nickel (Ni) (Fm-3m, No. 225), C at an interstitial site, ferromagnetic, energetically preferred site, C with 6 Ni neighbors
functional: RPBE
shortest carbon-nickel distance: 1.86 Å
distance between the C atom and the closest Ni site of the perfect lattice: 1.78 Å

interstitial C at the Σ5 (310)[001] symmetric tilt grain boundary in CsCl-type NiAl, 1.29 solute atoms per nm²
functional: r2SCAN
shortest carbon-nickel distance: 2.05 Å
shortest carbon-aluminum distance: 2.21 Å
grain boundary expansion relative to the clean boundary, measured along the boundary normal: 0.04 Å